First-principles data

Compound & Space group & Theory & ρ$_{calc}$ [g cm⁻³] & Decomposition energy ΔE$_{d}$ (compound minus competing phases) [meV atom⁻¹] & E$_{coh}$ [eV per atom] \\
\hline
LiGaSi$_{2}$O$_{6}$ clinopyroxene & C2/c, #15 & DFT-r2SCAN & 3.74 & 13 & 5.79 \\